{"formula": "Fe3Ir8", "case": "(100) film, about 8 Å thick ({510} on the underlying cubic axes)", "xc": "DFT-PBEsol", "work function [eV]": 5.14}
{"formula": "TiVCoAl (110) surface", "sg": "F-43m, no. 216", "case": "film thickness 6.3 Å", "xc": "DFT-PBEsol", "work function [eV]": 4.54}
{"formula": "Sc5AsSe4 (100) surface", "sg": "Immm, no. 71", "case": "film thickness 3.8 Å", "xc": "DFT-HSE06", "remark": "doubtful: the cell's symmetry or starting geometry may have kept it from a lower structure", "work function [eV]": 3.20}
{"formula": "Sc2CuS (110) surface", "sg": "Cmcm, no. 63", "case": "film thickness 10.5 Å", "xc": "DFT-r2SCAN", "work function [eV]": 2.96}
{"formula": "Sr3Au2Ge2", "case": "thin (001)-oriented layer, thickness t ≈ 14 Å (ordered-cell indices), Na substitution at the outermost Sr sites", "xc": "DFT-PBEsol", "work function [eV]": 2.81}
{"formula": "Nb4BSi (101) surface", "sg": "P4/mcc, no. 124", "case": "film thickness 3.8 Å", "xc": "DFT-r2SCAN", "work function [eV]": 3.74}
{"formula": "TiTaCN", "sg": "R3m", "case": "(11-20) surface, 9.2 Å film", "xc": "optB88-vdW", "work function [eV]": 3.90}
{"formula": "TaCuZn2", "case": "thin (110)-oriented layer, with a thickness of about 8 Å", "xc": "DFT-PBEsol", "work function [eV]": 4.42}